[r²SCAN] amorphous InGaZnO₄ with a low mass density of 4.75 g cm⁻³, Ga atom (bonded to 4 O; 2.75 Å from the defect) at an O vacancy (charge +2; the missing O was bonded to 1 In, 1 Ga and 1 Zn; nearest metals In at 2.3 Å, Zn at 2.4 Å, Ga at 2.7 Å, Zn at 2.9 Å and Zn at 3.5 Å) (remark: such values missed their lab check; a learned potential made the glass; includes a lasting rearrangement of the glass): ⁷¹Ga quadrupole coupling constant (C_Q) = 21.8 MHz, EFG asymmetry parameter η = 0.09